DFT results

With r2SCAN+rVV10, we obtain for C$_{18}$H$_{12}$O$_{14}$Yb$_2$ (space group P-1) a shear modulus of 13.8 GPa, a Young's modulus of 36.6 GPa, a Poisson ratio of 0.32, a density of 2.75 g/cm³, a hydrostatic bulk modulus of 25.8 GPa and a universal anisotropy index of 4.6.

With r2SCAN, we obtain for ErCo3Ga2 (space group P6/mmm, #191) a shear modulus of 62.3 GPa, a Young's modulus of 162 GPa, a Poisson ratio of 0.30, a density of 9.20 g/cm³, a hydrostatic bulk modulus of 137 GPa and a universal anisotropy index of 0.05.

With r2SCAN, we obtain for CaGe$_2$N$_4$Sr (space group I-4) a shear modulus of 61.7 GPa, a Young's modulus of 159 GPa, a Poisson ratio of 0.29, a density of 4.97 g/cm³, a hydrostatic bulk modulus of 112 GPa and a universal anisotropy index of 1.6.

With r2SCAN+rVV10, we obtain for C$_5$H$_4$CaN$_2$O$_5$ (space group P2$_1$/c) a shear modulus of 20.4 GPa, a Young's modulus of 53.4 GPa, a Poisson ratio of 0.31, a density of 2.18 g/cm³, a hydrostatic bulk modulus of 41.3 GPa and a universal anisotropy index of 2.5.